| crystal | space group | system | method | remark | result |
|---|---|---|---|---|---|
| monoclinic Y$_3$Cu$_4$Zn$_2$(010) surface | C2/m, no. 12 | 6.4 Å slab | LDA | - | D(E) averaged from about 0.2 eV below to about 0.2 eV above E$_F$ 0.697 states/eV per atom |
| trigonal Ba$_6$NiAu(10-10) surface | P-31c, no. 163 | 13.3 Å slab | PBEsol | - | D(E) averaged from about 0.2 eV below to about 0.2 eV above E$_F$ 0.899 states/eV per atom |
| monoclinic VMoAs$_4$(010) surface | Cm, no. 8 | 4.9 Å slab | LDA | - | D(E) averaged from about 0.2 eV below to about 0.2 eV above E$_F$ 0.709 states/eV per atom |
| tetragonal Hf$_2$CrRh(110) surface | P4/mmm, no. 123 | 9.0 Å slab | PBEsol | - | D(E) averaged from about 0.2 eV below to about 0.2 eV above E$_F$ 0.880 states/eV per atom; spin polarisation near the Fermi level -51.05 %; maximum site-projected spin moment 2.561 μB |
| TiSi | - | (010) thin film, ~8 Å thick, outermost Ti replaced by Nb | PBEsol | - | D(E) averaged from about 0.2 eV below to about 0.2 eV above E$_F$ 0.806 states/eV per atom |
| WPd4 | - | (001) film, about 8 Å thick, with Ni for the outermost Pd | r2SCAN | - | D(E) averaged from about 0.2 eV below to about 0.2 eV above E$_F$ 0.941 states/eV per atom |
| hexagonal MgLaCu$_2$(10-10) surface | P6$_3$/mmc, no. 194 | 11.9 Å slab | BLYP | - | D(E) averaged from about 0.2 eV below to about 0.2 eV above E$_F$ 0.914 states/eV per atom |
| hexagonal YbHg$_2$ | P6/mmm, no. 191 | - | GAM | - | D(E) averaged from about 0.2 eV below to about 0.2 eV above E$_F$ 0.567 states/eV per atom; Fermi-surface average of v$_F$ 5.644 10⁵ m/s |
| Zr$_2$CS MAX phase(11-20) surface | - | 5.1 Å slab | PBEsol | - | D(E) averaged from about 0.2 eV below to about 0.2 eV above E$_F$ 0.501 states/eV per atom |
| orthorhombic IrAg$_2$Zn$_8$(010) surface | Immm, no. 71 | 10.1 Å slab | HSE06 | doubtful | D(E) averaged from about 0.2 eV below to about 0.2 eV above E$_F$ 0.259 states/eV per atom |
| CaHf4Zn5 | P4/mmm | (110) surface, 7.0 Å film | HSE06 | - | D(E) averaged from about 0.2 eV below to about 0.2 eV above E$_F$ 0.578 states/eV per atom |
| tetragonal Hf$_5$MnRh$_4$ | P4/mmm, no. 123 | - | r2SCAN+rVV10 | doubtful | D(E) averaged from about 0.2 eV below to about 0.2 eV above E$_F$ 0.728 states/eV per atom |
| rhombohedral Ir$_2$CoPt(11-20) surface | R3m, no. 160 | 4.0 Å slab | PBEsol | - | D(E) averaged from about 0.2 eV below to about 0.2 eV above E$_F$ 1.457 states/eV per atom; spin polarisation near the Fermi level -7.99 %; maximum site-projected spin moment 1.954 μB |
| orthorhombic ScCoP(010) surface | Pnma, no. 62 | 5.6 Å slab | r2SCAN | - | D(E) averaged from about 0.2 eV below to about 0.2 eV above E$_F$ 0.533 states/eV per atom |
| tetragonal YTi$_2$Co$_3$(110) surface | P4/mmm, no. 123 | 6.3 Å slab | vdW-DF-C09 | doubtful | D(E) averaged from about 0.2 eV below to about 0.2 eV above E$_F$ 0.999 states/eV per atom |
| rhombohedral NiB$_4$(11-20) surface | R-3m, no. 166 | 5.8 Å slab | HSE06 | - | D(E) averaged from about 0.2 eV below to about 0.2 eV above E$_F$ 0.064 states/eV per atom |
| monoclinic Hf$_2$CoSn(010) surface | P2$_1$/m, no. 11 | 7.2 Å slab | HSEsol+SOC | - | D(E) averaged from about 0.2 eV below to about 0.2 eV above E$_F$ 0.447 states/eV per atom |
| tetragonal BaMn$_2$Ge$_2$(100) surface | I4/mmm, no. 139 | 4.0 Å slab | HSE06 | - | D(E) averaged from about 0.2 eV below to about 0.2 eV above E$_F$ 0.295 states/eV per atom; spin polarisation near the Fermi level 85.05 %; maximum site-projected spin moment 4.058 μB |
| rhombohedral Co$_3$Al$_4$(11-20) surface | R3m, no. 160 | 5.4 Å slab | HSE06 | - | D(E) averaged from about 0.2 eV below to about 0.2 eV above E$_F$ 0.211 states/eV per atom; spin polarisation near the Fermi level 27.99 %; maximum site-projected spin moment 2.042 μB |
| hexagonal Ta$_2$RuAl$_3$(10-10) surface | P6$_3$/mmc, no. 194 | 13.3 Å slab | r2SCAN | - | D(E) averaged from about 0.2 eV below to about 0.2 eV above E$_F$ 0.595 states/eV per atom |
| orthorhombic NiAuSn$_2$(100) surface | Pmmn, no. 59 | 7.7 Å slab | LDA | - | D(E) averaged from about 0.2 eV below to about 0.2 eV above E$_F$ 0.566 states/eV per atom |
| orthorhombic Sc$_2$Co$_2$Si(100) surface | Immm, no. 71 | 5.6 Å slab | r2SCAN | - | D(E) averaged from about 0.2 eV below to about 0.2 eV above E$_F$ 0.790 states/eV per atom |
| monoclinic Zr$_6$C$_5$O(010) surface | C2/m, no. 12 | 14.8 Å slab | HSE06 | - | D(E) averaged from about 0.2 eV below to about 0.2 eV above E$_F$ 0.273 states/eV per atom |
| MgHfZrAg | - | (110) thin film, ~9 Å thick | r2SCAN | - | D(E) averaged from about 0.2 eV below to about 0.2 eV above E$_F$ 0.843 states/eV per atom |
| Sr$_2$PdIn$_2$ | - | (001) thin film, approximately 11 Å thick, indexed in the unit cell of the ordered structure | PBEsol | - | D(E) averaged from about 0.2 eV below to about 0.2 eV above E$_F$ 0.760 states/eV per atom |
| Sc2As | P4/nmm | (001) surface, 22.3 Å film | r2SCAN+D3(BJ)-ATM | - | D(E) averaged from about 0.2 eV below to about 0.2 eV above E$_F$ 0.843 states/eV per atom |
| tetragonal MoCo$_3$Al$_2$ | P4/mmm, no. 123 | - | PBEsol | - | D(E) averaged from about 0.2 eV below to about 0.2 eV above E$_F$ 0.491 states/eV per atom |
| hexagonal YAlSi(10-10) surface | P-62m, no. 189 | 12.1 Å slab | r2SCAN | - | D(E) averaged from about 0.2 eV below to about 0.2 eV above E$_F$ 0.580 states/eV per atom |
| Pt2CuGa | I4/mmm | (100) surface, 7.9 Å film | HISS+SOC | - | D(E) averaged from about 0.2 eV below to about 0.2 eV above E$_F$ 0.274 states/eV per atom |
| SrLa$_5$Ag$_6$ | - | (010) thin film, approximately 8 Å thick, {110} in cubic notation, with gold replacing the outermost silver | MS-PBEl | - | D(E) averaged from about 0.2 eV below to about 0.2 eV above E$_F$ 0.919 states/eV per atom |
| hexagonal Ag$_3$Cu | P-6m2, no. 187 | - | HSE06 | - | D(E) averaged from about 0.2 eV below to about 0.2 eV above E$_F$ 0.244 states/eV per atom; Fermi-surface average of v$_F$ 14.65 10⁵ m/s |
| tetragonal Y$_3$ScAg$_2$ | P4/mmm, no. 123 | - | r2SCAN | - | D(E) averaged from about 0.2 eV below to about 0.2 eV above E$_F$ 0.973 states/eV per atom |